Q: What does harmonic transition-state theory on RPBE//rev-vdW-DF2 give for the *Al(CH3CH(CH2)CH3)2 + *IrCl(CO)3 → *Al(CH3CH(CH2)CH3)2Cl + *Ir(CO)3 step over the Al–Ir-terminated IrAl (110) facet (remark: only an estimate, as no saddle converged)?
A: The log10 of the forward reaction rate per site in s⁻¹ at unit coverages and 200 °C is 13.0, the log10 of the forward reaction rate per site in s⁻¹ at unit coverages and 300 °C is 13.1 and the log10 of the forward reaction rate per site in s⁻¹ at unit coverages and 400 °C is 13.1.

Q: What does harmonic transition-state theory on optB88-vdW//rev-vdW-DF2 give for the reaction dmap* → CH3CHCH2N(CH3)CH3* + O* on Ni/Si-terminated NiSi(111) (dmap: 1-dimethylamino-2-propoxide) (remark: the same calculation in rev-vdW-DF2 missed its lab check on barriers; further bonds break past the saddle)?
A: The log10 of the forward rate constant in s⁻¹ at 200 °C is 3.3, the log10 of the forward rate constant in s⁻¹ at 300 °C is 5.1, the log10 of the forward rate constant in s⁻¹ at 400 °C is 6.3 and the 300 °C reverse rate constant per site at unit coverages, log10(k/s⁻¹) is -5.9.

Q: What does harmonic transition-state theory on r²SCAN+rVV10//rev-vdW-DF2 give for the reaction CH3NC(CH3)NCH2* → CH3CNCH3* + CH2N* on Al/Sc-terminated Al3Sc(111) (remark: the same calculation in rev-vdW-DF2 missed its lab check on barriers)?
A: The log10 of the forward rate constant in s⁻¹ at 200 °C is 3.0, the log10 of the forward rate constant in s⁻¹ at 300 °C is 4.6, the log10 of the forward rate constant in s⁻¹ at 400 °C is 5.7, the 300 °C reverse rate constant per site at unit coverages, log10(k/s⁻¹) is 2.9 and the log10 of the probability of reaction per surface impingement from the gas at 300 °C is 0.0.

Task: estimate the harmonic transition-state theory on RPBE//rev-vdW-DF2 result for the elementary step cyclo[CH(SiH2)CHCHCHCH]* → C5H5* + SiH2* on C49-TiSi2(021) (Si termination, cell axes a < c < b).
Answer: log10 of the forward rate constant in s⁻¹ at 200 °C 12.0, log10 of the forward rate constant in s⁻¹ at 300 °C 12.6, log10 of the forward rate constant in s⁻¹ at 400 °C 13.0 and 300 °C reverse rate constant per site at unit coverages, log10(k/s⁻¹) 10.0

Task: estimate the harmonic transition-state theory on RPBE//rev-vdW-DF2 result for Ta(NH)Br2* → Ta(HBr)NBr* on the N-terminated ε-TaN(10-11) surface (remark: only an estimate, as no saddle converged).
Answer: log10 of the forward rate constant in s⁻¹ at 200 °C -11.0, log10 of the forward rate constant in s⁻¹ at 300 °C -6.6, log10 of the forward rate constant in s⁻¹ at 400 °C -3.6 and base-10 logarithm of the reverse reaction rate constant in s⁻¹ at 300 °C 10.9

Q: What does harmonic transition-state theory on rev-vdW-DF2 give for CNH(a) → NH(a) + C(a) on the rhodium (111) surface (remark: this method missed its lab check on barriers)?
A: The log10 of the forward rate constant in s⁻¹ at 200 °C is -3.4, the log10 of the forward rate constant in s⁻¹ at 300 °C is -0.8, the log10 of the forward rate constant in s⁻¹ at 400 °C is 1.1 and the 300 °C reverse rate constant per site at unit coverages, log10(k/s⁻¹) is -2.1.

Task: estimate the harmonic transition-state theory on rev-vdW-DF2 result for the reaction H2* → 2 H* on Ru(10-15) (remark: this method missed its lab check on barriers; it probably has a faster way to split).
Answer: log10 of the forward rate constant in s⁻¹ at 200 °C 12.3, log10 of the forward rate constant in s⁻¹ at 300 °C 12.5, log10 of the forward rate constant in s⁻¹ at 400 °C 12.6, 300 °C reverse rate constant per site at unit coverages, log10(k/s⁻¹) 7.1 and log10 of the probability of reaction per surface impingement from the gas at 300 °C 0.0

Q: What does harmonic transition-state theory on rev-vdW-DF2 give for *AlHI → *AlI + *H on the Al/Ni-terminated NiAl(110) facet (remark: this method missed its lab check on barriers)?
A: The log10 of the forward rate constant in s⁻¹ at 200 °C is 12.7, the log10 of the forward rate constant in s⁻¹ at 300 °C is 12.8, the log10 of the forward rate constant in s⁻¹ at 400 °C is 12.9 and the 300 °C reverse rate constant per site at unit coverages, log10(k/s⁻¹) is 11.3.

Q: What does harmonic transition-state theory on RPBE//rev-vdW-DF2 give for the reaction CpH* → (Cp)* + H* on Sc/Si-terminated ScSi(010) (axes c < a < b)?
A: The log10 of the forward rate constant in s⁻¹ at 200 °C is 12.1, the log10 of the forward rate constant in s⁻¹ at 300 °C is 12.3, the log10 of the forward rate constant in s⁻¹ at 400 °C is 12.4, the 300 °C reverse rate constant per site at unit coverages, log10(k/s⁻¹) is 1.5 and the log10 of the probability of reaction per surface impingement from the gas at 300 °C is -1.9.

Task: estimate the harmonic transition-state theory on optB88-vdW//rev-vdW-DF2 result for the reaction Al(N(CH3)2)3Br* → Al(N(CH3)2)3* + Br* on Al-terminated Al3Ti(110) (remark: the same calculation in rev-vdW-DF2 missed its lab check on barriers).
Answer: log10 of the forward rate constant in s⁻¹ at 200 °C 5.7, log10 of the forward rate constant in s⁻¹ at 300 °C 7.1, log10 of the forward rate constant in s⁻¹ at 400 °C 8.1 and 300 °C reverse rate constant per site at unit coverages, log10(k/s⁻¹) 3.9

Q: What does harmonic transition-state theory on r²SCAN+rVV10//rev-vdW-DF2 give for the reaction NbCp(CO)4* + H* → Nb(CO)4* + CpH* on Si-terminated NbSi2(10-12) (remark: the same calculation in rev-vdW-DF2 missed its lab check on barriers; the saddle is only one stage's, and another may be higher; the barrier may be far too high, as the path may not begin at the reactant's lowest pose; DFT didn't follow the whole path)?
A: The log10 of the forward reaction rate per site in s⁻¹ at unit coverages and 200 °C is -8.4, the log10 of the forward reaction rate per site in s⁻¹ at unit coverages and 300 °C is -4.5 and the log10 of the forward reaction rate per site in s⁻¹ at unit coverages and 400 °C is -1.7.

Task: estimate the harmonic transition-state theory on rev-vdW-DF2 result for the reaction cyclo[C(CHCH)CCCHCH]* → cyclo[C(CH)CCCHCH]* + CH* on Si-terminated NiSi2(111) (remark: this method missed its lab check on barriers; the surface itself rearranges).
Answer: log10 of the forward rate constant in s⁻¹ at 200 °C -6.1, log10 of the forward rate constant in s⁻¹ at 300 °C -2.9, log10 of the forward rate constant in s⁻¹ at 400 °C -0.7 and 300 °C reverse rate constant per site at unit coverages, log10(k/s⁻¹) 9.2

Task: estimate the harmonic transition-state theory on RPBE//rev-vdW-DF2 result for the surface reaction C5* (ring) → CCCCC* on Ir(211) (ring-C5: a ring of bare carbon atoms).
Answer: log10 of the forward rate constant in s⁻¹ at 200 °C 6.7, log10 of the forward rate constant in s⁻¹ at 300 °C 7.9, log10 of the forward rate constant in s⁻¹ at 400 °C 8.8 and base-10 logarithm of the reverse reaction rate constant in s⁻¹ at 300 °C -8.0

Task: estimate the harmonic transition-state theory on optB88-vdW//rev-vdW-DF2 result for MoO2Cl2* + Si* → MoO2Cl* + SiCl* on Si-terminated tetragonal MoSi2(112) (remark: the same calculation in rev-vdW-DF2 missed its lab check on barriers; the surface itself rearranges).
Answer: log10 of the forward reaction rate per site in s⁻¹ at unit coverages and 200 °C 6.0, log10 of the forward reaction rate per site in s⁻¹ at unit coverages and 300 °C 7.2, log10 of the forward reaction rate per site in s⁻¹ at unit coverages and 400 °C 8.1 and 300 °C reverse rate constant per site at unit coverages, log10(k/s⁻¹) 3.6

Q: What does harmonic transition-state theory on r²SCAN+rVV10//rev-vdW-DF2 give for the reaction cyclo[CH(SiI3)CHCHCHCH]* → cyclo[CH(SiI2)CHCHCHCH]* + I* on Ru/Si-terminated CsCl-type RuSi(110) (remark: the same calculation in rev-vdW-DF2 missed its lab check on barriers)?
A: The log10 of the forward rate constant in s⁻¹ at 200 °C is 10.5, the log10 of the forward rate constant in s⁻¹ at 300 °C is 10.9, the log10 of the forward rate constant in s⁻¹ at 400 °C is 11.1, the 300 °C reverse rate constant per site at unit coverages, log10(k/s⁻¹) is -7.6 and the log10 of the probability of reaction per surface impingement from the gas at 300 °C is 0.0.

Q: What does harmonic transition-state theory on rev-vdW-DF2 give for the reaction Cu(hfac)* + H* → Cu* + Hhfac* on Cu(111) (Hhfac: hexafluoroacetylacetone (enol), hfac: hexafluoroacetylacetonate) (remark: this method missed its lab check on barriers; the saddle has no imaginary mode on a rigid slab; the saddle is only one stage's, and another may be higher; DFT didn't follow the whole path)?
A: The log10 of the forward reaction rate per site in s⁻¹ at unit coverages and 200 °C is -1.0, the log10 of the forward reaction rate per site in s⁻¹ at unit coverages and 300 °C is 1.3, the log10 of the forward reaction rate per site in s⁻¹ at unit coverages and 400 °C is 2.9 and the 300 °C reverse rate constant per site at unit coverages, log10(k/s⁻¹) is 8.0.

Q: What does harmonic transition-state theory on rev-vdW-DF2 give for W(CH3)2* → W(CH2)(CH3)* + H* on the Si-terminated tetragonal WSi2(112) surface (remark: this method missed its lab check on barriers; the barrier may be too low, as DFT didn't follow the whole path)?
A: The log10 of the forward rate constant in s⁻¹ at 200 °C is 7.1, the log10 of the forward rate constant in s⁻¹ at 300 °C is 8.2, the log10 of the forward rate constant in s⁻¹ at 400 °C is 8.9 and the 300 °C reverse rate constant per site at unit coverages, log10(k/s⁻¹) is 4.5.

Q: What does harmonic transition-state theory on optB88-vdW//rev-vdW-DF2 give for the reaction C6H6* → cyclo[CCHCHCHCHCH]* + H* on Al-terminated γ-TiAl(110) (remark: the same calculation in rev-vdW-DF2 missed its lab check on barriers)?
A: The log10 of the forward rate constant in s⁻¹ at 200 °C is -1.0, the log10 of the forward rate constant in s⁻¹ at 300 °C is 1.4, the log10 of the forward rate constant in s⁻¹ at 400 °C is 3.0, the 300 °C reverse rate constant per site at unit coverages, log10(k/s⁻¹) is 3.1 and the log10 of the probability of reaction per surface impingement from the gas at 300 °C is -9.1.

Task: estimate the harmonic transition-state theory on r²SCAN+rVV10//rev-vdW-DF2 result for the reaction RuCl(CO)2* → Ru(CO)2* + Cl* on Al-terminated RuAl(100) (remark: the same calculation in rev-vdW-DF2 missed its lab check on barriers).
Answer: log10 of the forward rate constant in s⁻¹ at 200 °C 9.9, log10 of the forward rate constant in s⁻¹ at 300 °C 10.4, log10 of the forward rate constant in s⁻¹ at 400 °C 10.8 and 300 °C reverse rate constant per site at unit coverages, log10(k/s⁻¹) 7.7

Task: estimate the harmonic transition-state theory on optB88-vdW//rev-vdW-DF2 result for CHCHC dissociation into CHC and CH on the Si-terminated (011) surface of IrSi (lattice axes b < a < c) (remark: the same calculation in rev-vdW-DF2 missed its lab check on barriers; the barrier may be far too high, as the path may not begin at the reactant's lowest pose).
Answer: log10 of the forward rate constant in s⁻¹ at 200 °C -6.1, log10 of the forward rate constant in s⁻¹ at 300 °C -2.7, log10 of the forward rate constant in s⁻¹ at 400 °C -0.4 and 300 °C reverse rate constant per site at unit coverages, log10(k/s⁻¹) 9.2

Task: estimate the harmonic transition-state theory on RPBE//rev-vdW-DF2 result for the reaction SiIOC(CH3)(CHC(CH3)(O))* → SiOC(CH3)(CHC(CH3)(O))* + I* on Si-terminated MnP-type RhSi(011) (axes b < a < c).
Answer: log10 of the forward rate constant in s⁻¹ at 200 °C 4.2, log10 of the forward rate constant in s⁻¹ at 300 °C 5.7, log10 of the forward rate constant in s⁻¹ at 400 °C 6.7 and 300 °C reverse rate constant per site at unit coverages, log10(k/s⁻¹) 9.5

Task: estimate the harmonic transition-state theory on RPBE//rev-vdW-DF2 result for the surface reaction Co(C2H5)Cl(ads) + H(ads) → CoCl(ads) + C2H6(ads) on Al/Co-terminated CoAl(110) (remark: the program warned about an electronic state; only an estimate, as no saddle converged).
Answer: log10 of the forward reaction rate per site in s⁻¹ at unit coverages and 200 °C 10.1, log10 of the forward reaction rate per site in s⁻¹ at unit coverages and 300 °C 10.7, log10 of the forward reaction rate per site in s⁻¹ at unit coverages and 400 °C 11.1 and 300 °C reverse rate constant per site at unit coverages, log10(k/s⁻¹) 6.0

Task: estimate the harmonic transition-state theory on optB88-vdW//rev-vdW-DF2 result for the reaction Hacac* → acac* + H* on Si-terminated PtSi(011) (axes b < a < c) (Hacac: acetylacetone (enol), acac: acetylacetonate) (remark: the same calculation in rev-vdW-DF2 missed its lab check on barriers).
Answer: log10 of the forward rate constant in s⁻¹ at 200 °C 4.6, log10 of the forward rate constant in s⁻¹ at 300 °C 6.3, log10 of the forward rate constant in s⁻¹ at 400 °C 7.5, 300 °C reverse rate constant per site at unit coverages, log10(k/s⁻¹) -1.0 and log10 of the probability of reaction per surface impingement from the gas at 300 °C 0.0

Task: estimate the harmonic transition-state theory on optB88-vdW//rev-vdW-DF2 result for BH2Cl(a) → BH2(a) + Cl(a) on the W(110) facet (remark: the same calculation in rev-vdW-DF2 missed its lab check on barriers).
Answer: log10 of the forward rate constant in s⁻¹ at 200 °C 11.5, log10 of the forward rate constant in s⁻¹ at 300 °C 11.8, log10 of the forward rate constant in s⁻¹ at 400 °C 12.0, 300 °C reverse rate constant per site at unit coverages, log10(k/s⁻¹) 4.1 and log10 of the probability of reaction per surface impingement from the gas at 300 °C 0.0

Task: estimate the harmonic transition-state theory on rev-vdW-DF2 result for the reaction Mo(N(CH3)2)4* → Mo(CH3NCH2)(N(CH3)2)3* + H* on Mo(111) (remark: this method missed its lab check on barriers).
Answer: log10 of the forward rate constant in s⁻¹ at 200 °C 11.3, log10 of the forward rate constant in s⁻¹ at 300 °C 11.5, log10 of the forward rate constant in s⁻¹ at 400 °C 11.7, 300 °C reverse rate constant per site at unit coverages, log10(k/s⁻¹) 1.7 and log10 of the probability of reaction per surface impingement from the gas at 300 °C 0.0

Q: What does harmonic transition-state theory on RPBE//rev-vdW-DF2 give for the reaction Mo((CH3)3CNH)((CH3)3CN)(NH)* → Mo((CH3)3CN)(NH)* + (CH3)3CNH* on Mo/N-terminated β-Mo2N(001) (remark: the program warned about an electronic state)?
A: The log10 of the forward rate constant in s⁻¹ at 200 °C is 4.9, the log10 of the forward rate constant in s⁻¹ at 300 °C is 6.3, the log10 of the forward rate constant in s⁻¹ at 400 °C is 7.3 and the 300 °C reverse rate constant per site at unit coverages, log10(k/s⁻¹) is 7.8.

Q: What does harmonic transition-state theory on r²SCAN+rVV10//rev-vdW-DF2 give for the reaction CoCp2* → Co(cyclo[CCHCHCHCH])(Cp)* + H* on Co/Si-terminated CoSi(100) (remark: the same calculation in rev-vdW-DF2 missed its lab check on barriers; the energy of spin polarization is rev-vdW-DF2's; the slab's lower magnetic state isn't used)?
A: The log10 of the forward rate constant in s⁻¹ at 200 °C is 12.6, the log10 of the forward rate constant in s⁻¹ at 300 °C is 12.6 and the log10 of the forward rate constant in s⁻¹ at 400 °C is 12.6.

Q: What does harmonic transition-state theory on optB88-vdW//rev-vdW-DF2 give for the reaction CH3CH2CH* → CH3CH2C* + H* on Pt(111) (remark: the same calculation in rev-vdW-DF2 missed its lab check on barriers; the saddle has no imaginary mode on a rigid slab; the saddle is mainly another motion than the bond's breaking)?
A: The log10 of the forward rate constant in s⁻¹ at 200 °C is 10.3, the log10 of the forward rate constant in s⁻¹ at 300 °C is 10.7, the log10 of the forward rate constant in s⁻¹ at 400 °C is 11.0 and the 300 °C reverse rate constant per site at unit coverages, log10(k/s⁻¹) is 3.4.

Task: estimate the harmonic transition-state theory on rev-vdW-DF2 result for the elementary step SiCl* + H* → HCl* + Si* on TaSi2(10-12) with Si termination (remark: this method missed its lab check on barriers).
Answer: log10 of the forward reaction rate per site in s⁻¹ at unit coverages and 200 °C -5.6, log10 of the forward reaction rate per site in s⁻¹ at unit coverages and 300 °C -2.3, log10 of the forward reaction rate per site in s⁻¹ at unit coverages and 400 °C 0.0 and 300 °C reverse rate constant per site at unit coverages, log10(k/s⁻¹) 8.3

Q: What does harmonic transition-state theory on optB88-vdW//rev-vdW-DF2 give for SiBrI2(ads) → SiI2(ads) + Br(ads) on Si-terminated Mo3Si(110) (remark: the same calculation in rev-vdW-DF2 missed its lab check on barriers)?
A: The log10 of the forward rate constant in s⁻¹ at 200 °C is 8.5, the log10 of the forward rate constant in s⁻¹ at 300 °C is 9.3, the log10 of the forward rate constant in s⁻¹ at 400 °C is 9.8 and the 300 °C reverse rate constant per site at unit coverages, log10(k/s⁻¹) is 9.4.

Q: What does harmonic transition-state theory on RPBE//rev-vdW-DF2 give for CHCC_ad → CH_ad + C2_ad on O-precovered CoSi2(111) (Si-term., 8.1 O_ad/nm²) (slab cell with a surface area of 1.12 nm²) (remark: the surface itself rearranges; the layer rearranges into a lower form than its reference; an adsorbed state may be short-lived; the layer has a lower arrangement that the search missed; the barrier may be too high, as the path starts above the reactants' lowest state; counts from the reactant's rearranged layer; the top may be too high, as its layer is in a higher form than the reactant's; the search may have missed a lower arrangement of the layer; may include a further rebuilding of the surface)?
A: The log10 of the forward rate constant in s⁻¹ at 200 °C is -5.3, the log10 of the forward rate constant in s⁻¹ at 300 °C is -2.1, the log10 of the forward rate constant in s⁻¹ at 400 °C is 0.1 and the 300 °C reverse rate constant per site at unit coverages, log10(k/s⁻¹) is 8.3.

Task: estimate the harmonic transition-state theory on RPBE//rev-vdW-DF2 result for scission of SiHI2* into SiI2* and H* on the (100) face of the δ phase of Ni2Si terminated by Ni (axes b < a < c).
Answer: log10 of the forward rate constant in s⁻¹ at 200 °C 10.6, log10 of the forward rate constant in s⁻¹ at 300 °C 11.1 and log10 of the forward rate constant in s⁻¹ at 400 °C 11.4